Calculated properties

formula	case	functional	remark	lowest eigenvalue of the elastic dipole tensor in charge state +1, with the Fermi level at the VBM (positive for lattice expansion) [eV]	intermediate principal value of the elastic dipole tensor (positive = expansive) for charge state +1, Fermi level at the VBM [eV]	highest principal component of the elastic dipole tensor, P_max (charge state +1, Fermi level at the valence band maximum, positive for expansion of the host) [eV]
rutile O₂Sn	Al-on-Sn substitution paired with an O vacancy, in its lowest form at each charge	HSE06 hybrid DFT	not checked against measurements	-20.4	-8.7	4.4